Calculated properties

a complex of one oxygen vacancy and 2 hydrogen atoms near the interface of Al2O3 on GaN(0001) (interface 1, GaN (0001) (Ga face)/amorphous Al2O3, d = 2.7 Å into the Al2O3) was studied in r²SCAN (remark: one site in one model; includes a wider rearrangement of the stack; a lower structure may be missing; the passivant doesn't stay bonded at the defect; not checked against measurements), where its binding energy (positive if bound) relative to 2 separate atoms of interstitial H 5.1 Å into the amorphous Al2O3 (Fermi level at the VBM of GaN) equals -4.02 eV.